DFT results

| Compound | System | Method | Remark | Result |
|---|---|---|---|---|
| amorphous HfO2 with 6.7 OH per nm² | C atom (in a molecule with no bond to the surface; bonded to 3 H and Si; one of 6 alike) of intact adsorbed SiMe3(NHSiMe3), coverage 0.84 per nm² | r²SCAN on r²SCAN+rVV10 geometries | one small patch, and a learned potential made the glass | Bader charge on C in the ground state -0.69 e; QTAIM charge of C in the presence of the core hole, including the hole's charge -1.38 e; Bader electrons gained by the adsorbate upon core-hole creation (overestimates the charge transfer) 0.07; CLS_max − CLS_min for C 1s over like atoms (initial state) 0.11 eV |
| α-cristobalite SiO$_{2}$(101) with 4.9 Q³ silanols/nm² | C atom (in a molecule with no bond to the surface; bonded to 3 C and Ir) of intact adsorbed (1,5-cyclooctadiene)(ethylcyclopentadienyl)iridium, surface coverage 0.61 nm⁻² | r²SCAN on r²SCAN+rVV10 geometries | - | Bader charge on C in the ground state -0.01 e; QTAIM charge of C in the presence of the core hole, including the hole's charge -1.20 e; Bader electrons gained by the adsorbate upon core-hole creation (overestimates the charge transfer) 0.06 |